DFT results

1. first intermediate in the aqueous cleavage of the Si-N bond of Si(NHSiH3)(OH)2-NHSiH3 (a cluster model of silicon nitride) by F⁻ with NH4⁺, 3 further explicit waters, etchant at 1 mol/L, its parts already together, associative path; at this point: adduct: B3LYP-D4/C-PCM distance between the central Si and the leaving N 1.737 Å, length of the new Si-F bond 1.830 Å, angle between the newly formed bond and the leaving-group bond 87 degrees